Computed values

Formula; Symmetry; Case; Theory; Result
NiB; Cmcm; -; GGA-PBEsol; "total EPC strength λ 0.224; electron MFP at room temperature 11.65 nm"
NaTl-type LiZn; No. 227; sheared by +5.4% between the [001] and [110] axes; GGA-PBEsol; "⟨d_NN⟩ 2.552 Å; shortest Li nearest-neighbour distance 2.545 Å; largest Li–ligand distance in the first coordination shell 2.699 Å"